DFT-r2SCAN predicts that In₄Bi (space group P3̄m1, trigonal) (+1.6% uniaxial strain along [1-100]) has a lattice parameter along the a axis of 3.498 angstrom, a cell parameter along the c axis of 13.35 angstrom, a D_calc of 7.949 g/cm³, a mean nearest-neighbor separation of 3.304 angstrom, a distance from indium to the closest atom in its first coordination shell of 3.268 angstrom and a maximum first-shell bond length around indium of 3.498 angstrom.
r²SCAN+D3(BJ) predicts that CaCu₂SiS₄ (space group I4̄2m, tetragonal) (+1.6% uniaxial strain along [100]) (remark: without LO-TO splitting) has a highest Γ-point phonon frequency of 531 1/cm.
N12 gives Hg₂Ge₂N₃As (space group C2, monoclinic) a computed energy gap of 0.00 eV.
DFT-PBEsol predicts that MgLu₃O (space group Pm3̄m, cubic) has an enthalpy of formation of -1.17 eV/atom.
GW (G0W0@r²SCAN) predicts that MgZnCd₂Te₄ (space group Cm, monoclinic) (+3% biaxial strain in the (010) plane, other dimensions held) has a computed energy gap of 1.90 eV.
SG4 predicts that Ni3Ga (space group I4/mmm) has a DOS near EF (about ±0.2 eV) of 1.311 states/eV per atom, an average electron speed at the Fermi level of 1.838 10⁵ m/s, a direction-averaged Drude plasma frequency of 4.414 eV, a bare in-plane plasma frequency ωp,ab of 3.897 eV, a Drude ħω_p (c-axis component) of 5.299 eV and a ⟨ρλ⟩ (orientational average) of 8.358 10⁻¹⁶ Ω m².
DFT-r2SCAN predicts that Hf3TiPd2 (space group P4mm) has a ρ × λ parallel to the c axis of 16.36 10⁻¹⁶ Ω m².
HISS gives CoAl₄ (space group R3̄m, rhombohedral) a computed energy gap of 0.00 eV.
DFT-PBEsol predicts that MgCdSe2 (space group P-4m2) (-3.6% biaxial strain in the (001) plane, other dimensions held) has a strain energy of 25.75 meV per atom and an average in-plane stress (tensile positive) of -4.479 GPa.
DFT-r2SCAN predicts that PbMg₂ZnSe₄ (space group Pm, monoclinic) has a conduction-band effective mass of 0.31 m₀.
DFT-r2SCAN gives ScZn₂Al (space group P4/mmm, tetragonal) (on the lattice of ScZn2Ga) an ab-plane electron-phonon resistivity at 300 K of 14.48 μΩ cm, a phonon-limited resistivity along the c axis at 300 K of 13.02 μΩ cm, a dimensionless electron–phonon coupling λel-ph of 0.443 and a mean free path of electrons at 300 K of 7.013 nm.
PBE0 predicts that Sr₂GaPO₆ (space group Fm3̄m, cubic) has a computed energy gap of 3.63 eV.
DFT-r2SCAN predicts that MgCdTe2 (space group I-42d) has a lattice parameter along the a axis of 6.505 angstrom, a cell parameter along the c axis of 13.04 angstrom, a D_calc of 4.717 g/cm³ and a mean nearest-neighbor separation of 2.807 angstrom.
DFT-r2SCAN predicts that Ti₃Co₂Cu (space group P3̄m1, trigonal) has an enthalpy of formation of -0.30 eV/atom.
MACE-MPA-0 (machine-learned potential) gives Ba₄PtP (space group P2/m, monoclinic) a Hill-averaged shear modulus GH of 5.28 GPa, a VRH Young's modulus of 13.47 GPa, a Hill-averaged Poisson ratio of 0.277, a polycrystalline longitudinal sound velocity of 1.972 km/s, a shear sound speed (polycrystalline) of 1.096 km/s and a Debye temperature from elastic constants of 99.41 K.
DFT-HSE06 predicts that Ag3CuIn2 (space group Pm) (+0.75% shear strain between [001] and [010]) has a computed energy gap of 0.00 eV.